Simulation summary

Crystal & Case & Theory & Distance between the Al-Ru neighbours that the load stretches most (at the highest stress) [Å] & R$_{void}$,max at the highest stress, to the nearest nuclear center [angstrom] & Largest in-plane relative displacement of adjacent atoms at the maximum stress [angstrom] \\
\hline
Σ3 symmetric tilt grain boundary with (111) boundary plane and [1$\bar{1}$0] tilt axis in CsCl-type RuAl & normal tension at 0 K, lateral dimensions held fixed, 28-site periodic bicrystal, 4.2 Å narrowest, boundaries 12 Å apart, 450 eV basis cutoff, strain taken against the clean bicrystal's length & r2SCAN meta-GGA & 3.33 & 2.4 & 0.0 \\